Calculated properties

InAl2P2As (I-4m2), -3.6% uniaxial strain along [110] | DFT-r2SCAN | mean strain normal to the load axis 1.265 %
InZnSr4 (P4/mmm), +2.4% uniaxial strain along [001] | DFT-r2SCAN | mean strain normal to the load axis -0.655 %
PbIn2CaBr6 (R3), +1.5% uniaxial strain along [0001] | DFT-r2SCAN | mean strain normal to the load axis -0.449 %
AlZnScO4 (R3m), -3.6% uniaxial strain along [0001] | DFT-r2SCAN | mean strain normal to the load axis 1.217 %
Li2InGaSe4 (I-4), +2% uniaxial strain along [001] | DFT-r2SCAN | mean strain normal to the load axis -0.833 %
AlGa3BP5 (R3m), -1.5% uniaxial strain along [11-20] | DFT-HSE06 | mean strain normal to the load axis 0.332 %
Zn2Cd3Te5 (R3m), +1.5% uniaxial strain along [11-20] | DFT-HSE06 | mean strain normal to the load axis -0.455 %
InCdAsS (R3m), -0.75% uniaxial strain along [0001] | DFT-HSE06 | mean strain normal to the load axis 0.193 %
alpha-gallia, +3% uniaxial strain along [1-100] | DFT-r2SCAN | mean strain normal to the load axis -0.890 %
LiCsI2 (P4/nmm), +3% uniaxial strain along [001] | DFT-r2SCAN | mean strain normal to the load axis -0.246 %
In7N2P4As (R3m), -2.25% uniaxial strain along [11-20] | DFT-r2SCAN | mean strain normal to the load axis 0.657 %
W4La2SiGe3C2 (I4mm), -1.6% uniaxial strain along [110] | DFT-r2SCAN | mean strain normal to the load axis 0.348 %